- SnLi2TeO6 in #34: PBE net magnetic moment 0.0 μB per atom
- LiHoF4 (lithium holmium fluoride) in #88: r²SCAN formation energy -4.1 eV per atom
- Mn4AsBr5 in #12: HSE06+D3 calculated least direct gap 2.69 eV, density 4.92 g/cm³
- Cr2Ti3Nb2O13 in P2/m: r2SCAN+U volume 12 Å³ per atom
- CoNbB in #129: r²SCAN shear modulus 164 GPa, Young's modulus 407 GPa
- ordered FeI0.5Br1.5 in #1: PBE+U net magnetic moment 0.0 μB per atom
- Rb2AgYCl6 in Fm-3m: r2SCAN+rVV10 volume 29 Å³ per atom
- RhLu3O6 in #146: r2SCAN+rVV10 volume 13 Å³ per atom